Computed values

Within LAK on r2SCAN geometries, an O atom (bonded to 3 In and 1 Zn; 2.99 Å from the defect) at an O vacancy holding one H (charge -1; as H on metal; the missing O was bonded to 3 In; nearest metals In at 1.8 Å, In at 2.0 Å, In at 3.0 Å, In at 3.5 Å and Zn at 3.5 Å) in a-In-Zn-O (cation ratio In:Zn = 2:1) (remark: such values missed their lab check; a learned potential made the glass; it may ionize in a larger cell; metals trap two of the electrons, and in HSE06 such forms are almost never as stable as charge +1; includes a lasting rearrangement of the glass) is found to have a C_Q (e²qQ/h) of ¹⁷O of 2.28 MHz.

An O atom (bonded to 2 In and 2 Zn at 1.90 to 2.22 Å) in amorphous mixed oxide of indium, gallium and zinc in the atomic proportions 1:2:1 (sample 5, generated by quenching, no defect introduced) was studied in LAK on r2SCAN geometries (remark: such values missed their lab check; a learned potential made the glass; the sign means little, as η is near 1), where its C_Q (e²qQ/h) of ¹⁷O equals 1.22 MHz.